Simulation summary

single-layer GeSe with the SnS-type structure, at +4% strain along the zigzag axis with the other axis held, in a form with the polar displacement turned along the zigzag axis, on the polar form's lattice by GGA-PBEsol (remark: not checked against measurements) → energy relative to the polar form -8.55 meV per 4-atom cell
SnS-type monolayer SnS, in a form with the polar displacement turned along the zigzag axis, on the polar form's lattice by r2SCAN meta-GGA (remark: not checked against measurements) → energy relative to the polar form 215.86 meV per 4-atom cell
single-layer GeS with the SnS-type structure, at +4% strain along the armchair axis with the other axis held, in a form with the cell's two metals shifted opposite ways, on the polar form's lattice by DFT-LDA (remark: not checked against measurements) → energy relative to the polar form 138.43 meV per 4-atom cell